Computed values

DD-PBE0 on HSE06 geometries run on bixbyite In2O3, complex of N substituting for O and F substituting for O (N_O–F_O), charge +1, spin 1/2, about C1 symmetry, nucleus: In with 5 O at 2.09 to 2.21 Å and 1 N at 2.54 Å, 2.54 Å from the atom with the most spin (remark: the sign means little, as η is near 1) finished: indium-115 quadrupole coupling constant eQV_zz/h = -122 MHz
r2SCAN on HSE06 geometries run on InGaZnO4 (P2/m), W on In's site next to a vacancy of Zn, Ga and Zn ordered in rows, charge +2, spin 1/2, on the In site with 6 O at a mean 2.19 Å, about C1 symmetry, nucleus: In with 6 O at 2.13 to 2.29 Å, 3.27 Å from the atom with the most spin (remark: not fully relaxed) finished: indium-115 quadrupole coupling constant eQV_zz/h = 188 MHz, site spin magnetisation (Voronoi-cell integration) = -0.002 electrons